Calculated properties

VTiSi2 [P21/m, #11] by PBE => electronic density of states near the Fermi level (within about 0.2 eV) 0.685 states/eV per atom
RuNiGe4 [R-3m, #166] by PBEsol => electronic density of states near the Fermi level (within about 0.2 eV) 0.477 states/eV per atom
Cr3Co3Ir2 [P-6m2, #187], +1.6% equibiaxial strain in (0001), other strain components zero by r2SCAN => electronic density of states near the Fermi level (within about 0.2 eV) 1.061 states/eV per atom, E_strained − E_unstrained 13.06 meV per atom, average in-plane stress (tensile positive) 10.67 GPa
Hf3InN4 [Pm-3m, #221] by PBEsol (remark: doubtful: the average over energy may be far from the value at the Fermi level itself, and can even change the other way) => electronic density of states near the Fermi level (within about 0.2 eV) 0.274 states/eV per atom
TaPt2Se4Te2 [C2/m, #12] by rSCAN => electronic density of states near the Fermi level (within about 0.2 eV) 0.660 states/eV per atom
Rb2Mg5Sn3 [I4/mmm, #139] by PBEsol (remark: doubtful) => electronic density of states near the Fermi level (within about 0.2 eV) 0.234 states/eV per atom
HfNbO4 [P-4m2], at 6 GPa by LDA => electronic density of states near the Fermi level (within about 0.2 eV) 0.653 states/eV per atom
InLiO [P4/mmm, #123] by LDA => electronic density of states near the Fermi level (within about 0.2 eV) 0.148 states/eV per atom
MoVS2Se2 [P3m1, #156] by r2SCAN+rVV10 => electronic density of states near the Fermi level (within about 0.2 eV) 0.131 states/eV per atom, spin polarization near the Fermi level -47.89 %, largest on-site spin moment 1.007 μB
vanadium mononitride [P63mc, #186] by r2SCAN => electronic density of states near the Fermi level (within about 0.2 eV) 0.442 states/eV per atom
ω-tantalum metal by PBEsol => electronic density of states near the Fermi level (within about 0.2 eV) 1.036 states/eV per atom, mean carrier speed at the Fermi energy 4.617 10⁵ m/s
NbSnSe4 [P2/m, #10] by PBE+rVV10L => electronic density of states near the Fermi level (within about 0.2 eV) 0.474 states/eV per atom
TiNbGe2Si2 [F222] by r2SCAN+rVV10 => electronic density of states near the Fermi level (within about 0.2 eV) 0.259 states/eV per atom
Nb3V3SnGe [Pmm2, #25], uniaxial ε_[010] = -2.4%, ε⊥ = 0 by PBE => electronic density of states near the Fermi level (within about 0.2 eV) 1.306 states/eV per atom, E_strained − E_unstrained 7.425 meV per atom, uniaxial stress (tension positive) -6.372 GPa
vanadium monohydride [Fm-3m, #225], keeping the CoH lattice by PBE => electronic density of states near the Fermi level (within about 0.2 eV) 0.696 states/eV per atom, mean carrier speed at the Fermi energy 3.597 10⁵ m/s
lithium iron arsenide [P4/nmm, #129] by PBE => electronic density of states near the Fermi level (within about 0.2 eV) 0.700 states/eV per atom, spin polarization near the Fermi level -32.59 %, largest on-site spin moment 1.318 μB